Within HSE06 (partly with r2SCAN force constants) + T-matrix and Boltzmann transport, an Ir atom occupying a C lattice site in 3C-SiC (F-43m, #216) (defects of charge +1, ignoring scattering from mobile carriers) (remark: the same calculation in r2SCAN missed its lab check on dopants that give free carriers; the defect's scattering is probably a little low; from a small supercell, whose images affect the defect strongly) is found to have a defect concentration n_d that lowers κ_L by 10% at 300 K of 2.7e+18 per cm³ and a defect concentration n_d that lowers κ_L by 50% at 300 K of 3.8e+19 per cm³.